Q: What does r²SCAN+D3(BJ)-ATM give for a Sb-on-Ge substitution (SbGe) (4-fold site) in Sr$_2$ScIr$_4$Ge$_3$ (No. 115) (1 in every 12 substituted)?
A: The ΔE$_{sub}$ is -0.43 eV.

Task: estimate the vdW-DF-cx result for the (11-20) surface of MoPd3 (R-3m) (5.5 Å film).
Answer: N(E) within ~0.2 eV of E$_F$ 1.013 states/eV per atom

Q: What does HSE06 hybrid DFT give for a neutral N vacancy in Hf2Ti2C3N (R-3m) (32-atom cell, from the pure elements) (remark: doubtful: it includes the strain energy of another functional's geometry)?
A: The formation energy E$_f$ is 2.50 eV.

Q: What does r²SCAN+D3(BJ)-ATM give for the Hg$_2$ZnSTe$_2$ (100) surface (No. 119) (d$_{slab}$ = 4.3 Å)?
A: The γ$_{surf}$ is 0.26 J m⁻².

Q: What does PET-OMAD-S (machine-learned potential) give for Y$_2$PtGa$_2$ (No. 12)?
A: The bulk modulus B$_0$ is 86 GPa.

Q: What does HSE06 hybrid DFT give for a neutral Se vacancy defect (VSe) (next to 3 Ti) in TiMo$_3$Se$_2$Te$_6$ (No. 156) (cell size N$_{atoms}$ = 36) (remark: doubtful: a reported test of magnetic order or of stability may not show what is said of it)?
A: The N(E) within ~0.4 eV of E$_F$ is 0.104 states/eV per atom.

Task: estimate the r2SCAN meta-GGA result for an ultrathin sheet of SnO$_2$ (No. 164) (thickness of 2 layers).
Answer: E$_{vac}$ − E$_{CBM}$ 5.69 eV
When SnO2 (P42/mnm) is measured, the electron affinity is 4.3 eV.

Q: What does GGA-PBEsol give for a neutral interstitial H atom (H$_\text{i}$) in Ba$_5$Bi$_2$O$_2$ (No. 123) (pure-element reservoirs, 36-atom supercell) (remark: doubtful)?
A: The formation energy E$_f$ is 0.14 eV.